Compound & Symmetry & Case & Theory & Remark & Result \\
\hline
HN(CH$_3$)$_2$* → N(CH$_3$)$_2$* + H* on W(110) & - & - & optB88-vdW//rev-vdW-DF2 & the same calculation in rev-vdW-DF2 missed its lab check & activation barrier from the adsorbed reactant 0.87 eV; energy of the transition state relative to the gas-phase reactant -0.56 eV \\
Si3N4 on Si(001) & - & Si atom (bonded to 3 N at 1.68 to 1.75 Å and 1 Si at 2.39 Å; 0.8 Å into the amorphous Si3N4 from the interface) in a stack & r2SCAN ΔSCF on HSE06 geometries & atoms' shifts narrowly missed their lab check; one small model of the interface; the frozen core made Si's shifts 12% too large in test molecules; includes this model's interface dipole & core-level Si 2p binding-energy shift (relative to the mean line inside the Si) 1.64 eV \\
CdI2-type hafnium disulfide & - & W$_\text{i}$ defect & HSE06 & a lower state may be missing; a further charge may be stable; this method missed its lab check & lowest stable charge 0.00 e \\
gas-phase dissociation SiCl(NMe2)3 → Si(NMe2)3 + Cl & - & - & PBE0-D3(BJ)//ωB97X-D3(BJ) & not checked against measurements & bond dissociation energy at 0 K 4.99 eV \\
S–Tc pair (neutral atoms, isolated) & - & head-on approach along the lowest potential curve found, at the stated c.m. energy & scalar-relativistic LDA & not checked against measurements & distance of closest approach (at 1000 eV) 0.540 Å; distance of closest approach (at 3000 eV) 0.3689 Å \\
In-substituted Al$_{0.83}$Sc$_{0.17}$N in the rocksalt structure (In cation-site fraction 8.33%) & - & stress-free, Al$_{36}$Sc$_8$In$_4$N$_{48}$ SQS supercell, one configuration & r2SCAN+rVV10 & - & effective coordination number of N 5.8; mean bond length of N 2.080 Å \\
amorphous Ta$_2$O$_5$ film surface with an areal OH density of 4.7/nm² & - & reaction O-H* + HfCl4 → O-HfCl3* + HCl at a full inhibitor layer of butanethiol (bound by BuSH + OH* → C4H9S* + H2O; 3.1 per nm²), less one molecule per cell,, in-plane cell area 1.27 nm² & ωB97M-V//r2SCAN+rVV10 & not checked against measurements; an unconfirmed saddle; one patch of a glass that a learned potential made; the slab has a lower form & transition-state energy (relative to the separated reactants) -1.06 eV; activation barrier (from the adsorbed state) 0.88 eV; shift of the transition-state energy by the inhibitor (inhibited less uninhibited surface, each at its best site) 0.32 eV \\
NiB & Cmcm & averaged over orientations, single crystal with fully diffuse surfaces & r2SCAN + a Boltzmann size-effect model & not checked against measurements; its bulk resistivity comes from a calculation that missed its lab check & square-wire resistivity at 295 K (5 nm wide) 32.5 μΩ cm; square-wire resistivity at 295 K (10 nm wide) 20.9 μΩ cm; square-wire resistivity at 295 K (20 nm wide) 15.1 μΩ cm; square-wire resistivity at 295 K (50 nm wide) 11.7 μΩ cm \\